Calculated properties

| crystal | space group | system | method | remark | specific surface energy [J m-2] |
|---|---|---|---|---|---|
| rhombohedral La3Au4 | R-3 | (14-50) surface | r2SCAN meta-GGA | - | 0.87 |
| tetragonal ordered Ge0.5Si0.5O2 | I-4 | (110) surface | r2SCAN meta-GGA | may be polar | 1.71 |
| hexagonal Nb2Mn3Co | P63/mmc | (11-22) surface | r2SCAN meta-GGA | - | 2.37 |
| orthorhombic ordered Ta0.75Nb0.25C | Cmmm | (010) surface | r2SCAN meta-GGA | - | 1.61 |
| orthorhombic Zr2Ga3 | Fdd2 | (110) surface | DFT (PBEsol) | - | 1.90 |
| V3GaC2 | P63/mmc | (10-11) surface | DFT (PBEsol) | - | 2.40 |
| orthorhombic YSn2 | Cmcm | (041) surface | r2SCAN meta-GGA | - | 0.93 |
| tetragonal Gd2Hg | I4/mmm | (001) surface | r2SCAN meta-GGA | - | 1.03 |
| Zn2SiSe4 | I-42m | (100) surface | r2SCAN+rVV10 | - | 0.52 |
| monoclinic Ta2Ni7 | C2/m | (13-1) surface, spin-paired calculation | r2SCAN meta-GGA | - | 2.71 |
| orthorhombic Sr2Pd3Sb3 | Immm | (001) surface | r2SCAN meta-GGA | - | 0.71 |
| trigonal Bi3AuSe2 | P-3m1 | (0001) surface | r2SCAN+rVV10 | - | 0.16 |
| trigonal YCu2P2 | P-3m1 | (0001) surface | r2SCAN meta-GGA | - | 0.74 |
| cubic Nb6OsPd | Pm-3 | (111) surface | r2SCAN meta-GGA | - | 2.73 |
| palmierite-type strontium orthovanadate | - | (10-11) surface, alternative termination | r2SCAN meta-GGA | - | 1.15 |
| orthorhombic Mn3Co2RhAs3 | Amm2 | (131) surface | r2SCAN meta-GGA | - | 1.03 |
| rhombohedral Mg3MoO6 | R3 | (10-17) surface | r2SCAN meta-GGA | - | 1.12 |
| orthorhombic Y2Pd4Zn3 | Cmce | (112) surface | r2SCAN meta-GGA | - | 1.43 |
| Zr10In3Sb3 | Fmm2 | (113) surface | r2SCAN meta-GGA | - | 1.60 |
| monoclinic ScRuGa2 | P21/m | (120) surface | r2SCAN meta-GGA | - | 1.42 |
| tetragonal YTOS | I4/mmm | (001) surface | r2SCAN meta-GGA | - | 0.33 |
| Ca2CdP2 | Cmc21 | (150) surface | r2SCAN+rVV10 | - | 1.01 |
| triclinic KBa7W8O32 | P1 | (210) surface | r2SCAN meta-GGA | may be polar | 0.48 |
| triclinic BiGe3Te6 | P-1 | (01-1) surface | r2SCAN+rVV10 | - | 0.29 |
| orthorhombic LiMg2Ag2 | Cmcm | (131) surface | r2SCAN meta-GGA | - | 0.89 |
| A15 Nb3Ir | - | (310) surface | r2SCAN meta-GGA | - | 2.84 |
| monoclinic La5Au2 | C2/c | (20-1) surface | r2SCAN meta-GGA | - | 0.86 |
| tetragonal CuHg2AlS4 | I-42m | (101) surface | r2SCAN+rVV10 | - | 0.48 |
| tetragonal VBO4 | I-4 | (112) surface | r2SCAN+rVV10 | - | 0.44 |
| cubic MgPd6Sb | Fm-3m | (110) surface | r2SCAN meta-GGA | - | 1.50 |
| orthorhombic Zr3BN | Cmcm | (023) surface | r2SCAN meta-GGA | - | 1.90 |
| orthorhombic YPd2Si | Pnma | (301) surface | r2SCAN meta-GGA | - | 1.52 |